DFT results

Hf3Te4 (C2/m) by LDA => bulk elastic modulus 78 GPa
Y15WAu16 (Fm-3m) by r2SCAN => largest local moment 2.14 μ_B, μ0M 0.04 T, absolute value of the spin polarization at EF 15 %, min(E_non-FM) − EFM 17 meV per magnetic atom
Ca2PO3N (Pnma) by HSE06 => computed bandgap energy 5.48 eV
Na6Sn2Se7 (C2/c) by r2SCAN+rVV10 => shear modulus G 10 GPa, Young's modulus (Y) 25 GPa